| Crystal | Symmetry | Case | experiment | Method | Result |
|---|---|---|---|---|---|
| In2SiTe | #122 | temperature: 300 | - | DFT (r2SCAN) | phonon thermal conductivity κ_ph in the direction where it is highest, from the Boltzmann equation with r2SCAN at 300 K 6.59 W m-1 K-1; isotopically pure average lattice thermal conductivity at 300 K (r2SCAN, BTE) 6.36 W m-1 K-1; r2SCAN BTE 4ph share of heat-carrying phonon scattering at T = 300 K 17.0 %; phonon mean free path at which the normalized cumulative κ_L reaches 0.5 (BTE with r2SCAN, T = 300 K) 115.7 nm; lattice thermal conductivity along the a axis at 300 K from the Boltzmann transport equation with r2SCAN 6.59 W m-1 K-1; lattice thermal conductivity along the b axis at 300 K (BTE, r2SCAN) 6.59 W m-1 K-1 |
| Mg2PbAs2 | #164 | temperature: 300 | - | r²SCAN+rVV10 | phonon thermal conductivity κ_ph in the direction where it is highest, from the Boltzmann equation with r2SCAN at 300 K 1.31 W m-1 K-1; isotopically pure average lattice thermal conductivity at 300 K (r2SCAN, BTE) 1.26 W m-1 K-1; r2SCAN BTE 4ph share of heat-carrying phonon scattering at T = 300 K 19.0 %; phonon mean free path at which the normalized cumulative κ_L reaches 0.5 (BTE with r2SCAN, T = 300 K) 18.6 nm; lattice thermal conductivity along the a axis at 300 K from the Boltzmann transport equation with r2SCAN 1.31 W m-1 K-1; lattice thermal conductivity along the b axis at 300 K (BTE, r2SCAN) 1.31 W m-1 K-1 |
| Ba2Ge2Te5 | #33 | - | - | r²SCAN+rVV10 | phonon thermal conductivity κ_ph in the direction where it is highest, from the Boltzmann equation with r2SCAN at 300 K 0.90 W m-1 K-1 |
| Ba4PdAs2 | Cc | - | - | r²SCAN+rVV10 | phonon thermal conductivity κ_ph in the direction where it is highest, from the Boltzmann equation with r2SCAN at 300 K 0.92 W m-1 K-1 |
| HfSnO4 | #65 | temperature: 300, grain: 20 | - | DFT (r2SCAN) | phonon thermal conductivity κ_ph in the direction where it is highest, from the Boltzmann equation with r2SCAN at 300 K 46.49 W m-1 K-1; isotopically pure average lattice thermal conductivity at 300 K (r2SCAN, BTE) 33.52 W m-1 K-1; r2SCAN BTE 4ph share of heat-carrying phonon scattering at T = 300 K 3.7 %; phonon mean free path at which the normalized cumulative κ_L reaches 0.5 (BTE with r2SCAN, T = 300 K) 75.0 nm; lattice thermal conductivity along the a axis at 300 K from the Boltzmann transport equation with r2SCAN 25.27 W m-1 K-1; lattice thermal conductivity along the b axis at 300 K (BTE, r2SCAN) 26.92 W m-1 K-1 |
| Te7S2 | C2 | - | - | r²SCAN+rVV10 | phonon thermal conductivity κ_ph in the direction where it is highest, from the Boltzmann equation with r2SCAN at 300 K 1.60 W m-1 K-1 |
| KHf2Pt2BiSb2 | #156 | temperature: 300 | - | DFT (r2SCAN) | phonon thermal conductivity κ_ph in the direction where it is highest, from the Boltzmann equation with r2SCAN at 300 K 3.33 W m-1 K-1; isotopically pure average lattice thermal conductivity at 300 K (r2SCAN, BTE) 2.43 W m-1 K-1; r2SCAN BTE 4ph share of heat-carrying phonon scattering at T = 300 K 4.0 %; phonon mean free path at which the normalized cumulative κ_L reaches 0.5 (BTE with r2SCAN, T = 300 K) 22.8 nm; lattice thermal conductivity along the a axis at 300 K from the Boltzmann transport equation with r2SCAN 3.33 W m-1 K-1; lattice thermal conductivity along the b axis at 300 K (BTE, r2SCAN) 3.33 W m-1 K-1 |
| α-ruthenium tetraphosphide | #14 | temperature: 300 | - | DFT (r2SCAN) | phonon thermal conductivity κ_ph in the direction where it is highest, from the Boltzmann equation with r2SCAN at 300 K 25.28 W m-1 K-1; isotopically pure average lattice thermal conductivity at 300 K (r2SCAN, BTE) 23.13 W m-1 K-1; r2SCAN BTE 4ph share of heat-carrying phonon scattering at T = 300 K 3.5 %; phonon mean free path at which the normalized cumulative κ_L reaches 0.5 (BTE with r2SCAN, T = 300 K) 90.8 nm; lattice thermal conductivity along the a axis at 300 K from the Boltzmann transport equation with r2SCAN 21.25 W m-1 K-1; lattice thermal conductivity along the b axis at 300 K (BTE, r2SCAN) 20.59 W m-1 K-1 |
| c-boron nitride | - | temperature: 300, grain: 20 | thermal conductivity = 740 W/(m K) (zincblende) | r²SCAN+rVV10 | phonon thermal conductivity κ_ph in the direction where it is highest, from the Boltzmann equation with r2SCAN at 300 K 867.82 W m-1 K-1; isotopically pure average lattice thermal conductivity at 300 K (r2SCAN, BTE) 1913.18 W m-1 K-1; r2SCAN BTE 4ph share of heat-carrying phonon scattering at T = 300 K 1.0 %; phonon mean free path at which the normalized cumulative κ_L reaches 0.5 (BTE with r2SCAN, T = 300 K) 324.8 nm; lattice thermal conductivity along the a axis at 300 K from the Boltzmann transport equation with r2SCAN 867.82 W m-1 K-1; lattice thermal conductivity along the b axis at 300 K (BTE, r2SCAN) 867.82 W m-1 K-1 |
| α-gallium(III) nitride | - | temperature: 300 | thermal conductivity = 2 W/(cm K) (single crystal, 1e+18 carriers per cm³, in the basal plane, 298 K, n-type, laser flash) | DFT (r2SCAN) | phonon thermal conductivity κ_ph in the direction where it is highest, from the Boltzmann equation with r2SCAN at 300 K 231.65 W m-1 K-1; isotopically pure average lattice thermal conductivity at 300 K (r2SCAN, BTE) 314.95 W m-1 K-1; r2SCAN BTE 4ph share of heat-carrying phonon scattering at T = 300 K 5.7 %; phonon mean free path at which the normalized cumulative κ_L reaches 0.5 (BTE with r2SCAN, T = 300 K) 355.9 nm; lattice thermal conductivity along the a axis at 300 K from the Boltzmann transport equation with r2SCAN 229.77 W m-1 K-1; lattice thermal conductivity along the b axis at 300 K (BTE, r2SCAN) 229.77 W m-1 K-1 |
| CdZnO2 | #115 | temperature: 300 | - | DFT (r2SCAN) | phonon thermal conductivity κ_ph in the direction where it is highest, from the Boltzmann equation with r2SCAN at 300 K 18.68 W m-1 K-1; isotopically pure average lattice thermal conductivity at 300 K (r2SCAN, BTE) 17.26 W m-1 K-1; r2SCAN BTE 4ph share of heat-carrying phonon scattering at T = 300 K 14.4 %; phonon mean free path at which the normalized cumulative κ_L reaches 0.5 (BTE with r2SCAN, T = 300 K) 41.5 nm; lattice thermal conductivity along the a axis at 300 K from the Boltzmann transport equation with r2SCAN 18.68 W m-1 K-1; lattice thermal conductivity along the b axis at 300 K (BTE, r2SCAN) 18.68 W m-1 K-1 |
| GaPON2 | #9 | temperature: 300, grain: 20 | - | DFT (r2SCAN) | phonon thermal conductivity κ_ph in the direction where it is highest, from the Boltzmann equation with r2SCAN at 300 K 30.13 W m-1 K-1; isotopically pure average lattice thermal conductivity at 300 K (r2SCAN, BTE) 25.39 W m-1 K-1; r2SCAN BTE 4ph share of heat-carrying phonon scattering at T = 300 K 9.1 %; phonon mean free path at which the normalized cumulative κ_L reaches 0.5 (BTE with r2SCAN, T = 300 K) 207.0 nm; lattice thermal conductivity along the a axis at 300 K from the Boltzmann transport equation with r2SCAN 20.37 W m-1 K-1; lattice thermal conductivity along the b axis at 300 K (BTE, r2SCAN) 25.14 W m-1 K-1 |